Simulation summary

Crystal, Symmetry, Functional, Result
Na2Nb4O11, No. 1, "at 0 K, r2SCAN", largest clamped electro-optic coefficient 102.96 pm/V; maximum n³r (clamped) 1124.7 pm/V; clamped n³r/ε in the optimal direction (ε parallel to the applied field) 14.91 pm/V
MgZnSi2As4, I-4, "at 0 K, r2SCAN", largest clamped electro-optic coefficient 3.14 pm/V; clamped n³r along the optimal direction 98.0 pm/V; max. n³r^S/ε (ε parallel to the field) 8.26 pm/V
wurtzite AlN, P63mc, "at 0 K, r2SCAN", largest clamped electro-optic coefficient 2.39 pm/V; maximum n³r (clamped) 21.6 pm/V; clamped n³r/ε in the optimal direction (ε parallel to the applied field) 2.37 pm/V
K2Pb2O3, No. 199, "at 0 K, r2SCAN+rVV10", largest clamped electro-optic coefficient 0.50 pm/V; clamped n³r along the optimal direction 5.3 pm/V; max. n³r^S/ε (ε parallel to the field) 0.55 pm/V
Hg2I2ClF, No. 8, "at 0 K, r2SCAN+rVV10", largest clamped electro-optic coefficient 7.46 pm/V; maximum n³r (clamped) 58.7 pm/V; clamped n³r/ε in the optimal direction (ε parallel to the applied field) 6.13 pm/V
BaNbO2N, No. 26, "at 0 K, PBEsol", largest clamped electro-optic coefficient 29.32 pm/V; maximum n³r (clamped) 551.1 pm/V; max. n³r^S/ε (ε parallel to the field) 19.16 pm/V
AgGaSnS4, No. 82, "at 0 K, r2SCAN", largest clamped electro-optic coefficient 4.89 pm/V; maximum n³r (clamped) 70.2 pm/V; clamped n³r/ε in the optimal direction (ε parallel to the applied field) 8.15 pm/V
Ba2SrTaO5(OH), No. 1, "at 0 K, r2SCAN", largest clamped electro-optic coefficient 5.78 pm/V; clamped n³r along the optimal direction 41.9 pm/V; max. n³r^S/ε (ε parallel to the field) 1.90 pm/V
Sr2BeTiO5, No. 74, "at 0 K, the Pockels tensor", largest clamped electro-optic coefficient 0.00 pm/V; max. n³r^S/ε (ε parallel to the field) 0.00 pm/V; clamped n³r along the optimal direction 0.0 pm/V
CsHIF7, P-1, "at 0 K, the Pockels tensor", largest clamped electro-optic coefficient 0.00 pm/V; max. n³r^S/ε (ε parallel to the field) 0.00 pm/V; clamped n³r along the optimal direction 0.0 pm/V
PbSeO3 (lead selenite), No. 160, "at 0 K, r2SCAN+rVV10", largest clamped electro-optic coefficient 7.44 pm/V; maximum n³r (clamped) 66.9 pm/V; clamped n³r/ε in the optimal direction (ε parallel to the applied field) 5.71 pm/V
Ca3SbH(BH4)2, P21, "at 0 K, r2SCAN", largest clamped electro-optic coefficient 5.57 pm/V; clamped n³r along the optimal direction 54.5 pm/V; max. n³r^S/ε (ε parallel to the field) 4.99 pm/V